Simulation summary

With ωB97M-V/SMD//B3LYP-D4, we obtain for HF attack on the Si–H bond of Si(OH)3-H in aqueous solution, with H3O⁺ present (3 further explicit waters, etchant at 1 mol/L, its parts already together, associative path) (remark: this method missed its lab check; the change with temperature is unreliable) a ΔG‡ at 80 °C (maximum rise in G from the reactants or any prior minimum) of 83.4 kJ/mol and a per-bond log10 TST rate (rate in s⁻¹) for 1 M preassociated etchant at T = 80 °C of 0.5.

With DFT (r2SCAN), we obtain for an O atom (bonded to 3 Ga; 3.03 Å from the defect) at interstitial H (charge -1; as a hydroxyl; nearest metals Zn at 2.5 Å, Ga at 2.5 Å, Ga at 2.6 Å, Ga at 2.6 Å and Ga at 2.8 Å) in a-Ga-Zn-O (cation ratio Ga:Zn = 5:1) (remark: such values missed their lab check; a learned potential made the glass; metals trap two of the electrons) a ¹⁷O NMR quadrupolar coupling parameter C_Q of 4.80 MHz and a quadrupolar asymmetry of 0.52.

With PBEsol on HSE06 geometries, we obtain for F_O-Mg_Zr in baddeleyite (zirconium(IV) oxide) (charge 0, spin 1/2, on the O site with 3 Zr at a mean 2.09 Å, about C1 symmetry, nucleus: Zr with 7 O at 2.05 to 2.25 Å, 2.25 Å from the atom with the most spin) (remark: this charge is never the stable one; the isotropic part is numerically unsure by about 3 MHz; the isotropic part lacks core polarization) a ⁹¹Zr isotropic hyperfine coupling constant of 8.59 MHz.

With ωB97X-D3(BJ), we obtain for SiH2I2 + GeH3 → SiH2I + GeH3I (abstraction, gas phase) a doublet TS entropy relative to isolated reactants (T = 298 K, p = 1 bar) of -127.4 J/(mol K) and a ZPE(TS) − ΣZPE(isolated reactants) for the doublet path of 2.3 kJ/mol.

Calculations on non-polar orthorhombic (Pbcn) HfO2 with uncompensated vacancies on 3.12% of the O sites (clamped to the polar phase's (001) plane at -2% biaxial strain, in its own lowest orientation, Hf32O62 cell) with r²SCAN+rVV10 yield an effective coordination number (ECN) of Hf of 5.6, an average length of bonds to Hf of 2.074 Å, an effective coordination number (ECN) of O of 2.9 and an average length of bonds to O of 2.075 Å.

With LAK ΔSCF on r²SCAN geometries, we obtain for a Zn atom (neighbours O at 1.90, 1.96 and 2.00 Å; H at 1.67 Å; nearest metal Zn at 3.01 Å; 1.67 Å from the defect) at interstitial H (charge -1; as H on metal; nearest metals Zn at 1.7 Å, Zn at 1.8 Å, Zn at 2.7 Å, Zn at 3.0 Å and Zn at 3.3 Å) in a-Ga-Zn-O (cation ratio Ga:Zn = 1:2) (remark: not checked against measurements; a learned potential made the glass; usually not the lowest form at this charge; includes a lasting rearrangement of the glass; without the cell's charged background, about 0.2 eV higher per unit of positive charge) a XPS chemical shift ΔE_b of the Zn 2p level relative to its mean in the defect-free film of -0.46 eV.

Calculations on ScI3* → ScI2* + I* on H-precovered Al/Sc-terminated Al3Sc(111) (10.3 H/nm²) (1.16 nm² cell) with harmonic transition-state theory on optB88-vdW//rev-vdW-DF2 (remark: the same calculation in rev-vdW-DF2 missed its lab check on clean surfaces' barriers; the barrier may be too high, as the path starts above the reactants' lowest state; the saddle has no imaginary mode on a rigid slab; may be too fast, as any rise to the separated fragments isn't counted) yield a log10 of the forward rate coefficient in s⁻¹ at 200 °C of 3.5, a log10 of the forward rate coefficient in s⁻¹ at 300 °C of 5.0, a log10 of the forward rate coefficient in s⁻¹ at 400 °C of 6.1 and a log10 of the reactive sticking probability at 300 °C, assuming no blocking by the layer of 0.0.

Calculations on an O atom (neighbours Ga at 1.80 Å (which has 4 O), Zn at 1.89 Å (4 O), Zn at 1.95 Å (3 O); 2.41 Å from the defect) at an O vacancy holding one H (charge +1; as H on metal; the missing O was bonded to 1 In, 1 Ga and 1 Zn; nearest metals Ga at 2.1 Å, Zn at 2.1 Å, In at 2.7 Å, Ga at 2.7 Å and Zn at 3.1 Å) in a-In–Ga–Zn–O with cation ratio In:Ga:Zn = 1:4:1 with HSE06 on r²SCAN geometries (remark: such values missed their lab check; a learned potential made the glass; the sign means little, as η is near 1) yield a ¹⁷O NMR quadrupolar coupling parameter C_Q of 4.25 MHz and a quadrupolar asymmetry of 0.93.